compound  symmetry  theory  result
Fr2Cu2TiTe4  No. 21  r2SCAN+rVV10 shifted to the HSE06 gap  refractive index na at 589 nm 3.51; refractive index along the b axis at 589 nm 3.14; index of refraction for c-polarized light (589 nm) 3.41
Ca2UMoO6  R3  r2SCAN+U shifted to the HSE06 gap  real part of the refractive index at 589 nm with the electric field perpendicular to c 2.33; index of refraction for c-polarized light (589 nm) 2.32
C14H14BrN  P-1  r2SCAN+rVV10 shifted to the HSE06 gap  refractive index (589 nm, 52° from c) 1.73; n (λ = 589 nm, E at 44° to b) 1.79; index of refraction at 589 nm along a principal axis tilted 42° from a 1.93
NaBeCrSe3  No. 63  r2SCAN shifted to the HSE06 gap  refractive index na at 589 nm 3.25; refractive index along the b axis at 589 nm 2.84; index of refraction for c-polarized light (589 nm) 2.95
Ca3AsP2  No. 189  r2SCAN+rVV10 shifted to the HSE06 gap  real part of the refractive index at 589 nm with the electric field perpendicular to c 2.81; index of refraction for c-polarized light (589 nm) 4.08
C7H5FeNO5  No. 14  r2SCAN+rVV10 shifted to the HSE06 gap  index of refraction at 589 nm along a principal axis tilted 21° from a 0.78; refractive index (589 nm, 25° from c) 1.50; refractive index along the b axis at 589 nm 1.56
TlCuPSe3  No. 14  r2SCAN shifted to the HSE06 gap+SOC  refractive index along the b axis at 589 nm 3.13; index of refraction at 589 nm along a principal axis tilted 55° from a 3.17; refractive index (589 nm, 15° from c) 3.34
MgMnO(PO4)  No. 9  r2SCAN+U shifted to the HSE06 gap  refractive index along the b axis at 589 nm 1.75; refractive index (589 nm, nearly ⊥ bc plane) 1.78; refractive index (589 nm, 4° from c) 2.03
C18H28MnN6O2S2  No. 2  r2SCAN+rVV10 shifted to the HSE06 gap  index of refraction at 589 nm along a principal axis tilted 39° from a 1.62; refractive index (589 nm, 8° from c) 1.78; n (λ = 589 nm, E at 29° to b) 1.81
Ca2AlNbO6  No. 87  r2SCAN shifted to the HSE06 gap  real part of the refractive index at 589 nm with the electric field perpendicular to c 2.08; index of refraction for c-polarized light (589 nm) 2.10
Ba2NF  No. 160  r2SCAN shifted to the HSE06 gap  real part of the refractive index at 589 nm with the electric field perpendicular to c 2.43; index of refraction for c-polarized light (589 nm) 2.39
Cs2RbPaSe4  No. 10  r2SCAN+rVV10 shifted to the HSE06 gap  index of refraction at 589 nm along a principal axis tilted 50° from a 2.17; refractive index along the b axis at 589 nm 2.43; refractive index (589 nm, 32° from c) 2.46